DFT results

When Ba2ScGaO4F2 (space group I4/mmm) (+1% biaxial strain in the (110) plane) is calculated with DFT (LDA), the energy relative to the unstrained cell is 1.722 meV/atom and the mean in-plane stress, positive in tension is 2.300 GPa.
When SnSi7 (space group P3m1) (+2% biaxial strain in the (0001) plane, other dimensions held) is calculated with PET-MAD-S 1.6 (machine-learned potential), the energy relative to the unstrained cell is 10.06 meV/atom and the mean in-plane stress, positive in tension is 3.555 GPa.
When In4AlN5 (space group C2/m) (+2% biaxial strain in the (001) plane, other dimensions held) is calculated with MACE-MPA-0+D3(BJ) (machine-learned potential), the energy relative to the unstrained cell is 12.91 meV/atom and the mean in-plane stress, positive in tension is 8.255 GPa.
When KAlRu2O6 (space group Imm2) (+1% biaxial strain in the (001) plane, other dimensions held) is calculated with DFT (LDA), the energy relative to the unstrained cell is 3.029 meV/atom and the mean in-plane stress, positive in tension is 4.499 GPa.